Calculated properties

[PBEsol] CsRbC2N2 (Pc), 2:2 superlattice: bulk modulus = 17 GPa
[PBEsol] Lu2NbVCo8 (P-4m2), 1 + 1 superlattice (remark: doubtful): largest spin moment on one atom = 0.825 μB
[r²SCAN] CoNi (P4/mmm), 3:3 superlattice: net moment = 1.26 μB per atom [observed: Co0.5Ni0.5 (alloy, Fm-3m): saturation moment per atom = 1.14 μB]
[r²SCAN] CdZn2Sb2 (P-3m1): density = 6.705 g/cm³, mean distance to the nearest neighbour = 2.796 Å, lattice constant a = 4.318 Å, lattice constant c = 7.464 Å, mean distance from Sb to its 7 nearest neighbours = 2.880 Å
[r²SCAN] Ta2GaC (R3m): volume = 14.2 Å³ per atom
[OFR2] ordered TaMo1.5W1.5 (Pmmn), 2:2 superlattice (remark: doubtful: it includes the strain energy of another functional's geometry): energy of formation = -0.10 eV per atom
[PBEsol] CaLaTe2 (P4/mmm): volume = 32.0 Å³ per atom
[HLE17] SrMgNiPdSi2 (P2/m), 1 + 1 superlattice: density of states within about 0.4 eV of the Fermi level = 0.434 states/eV per atom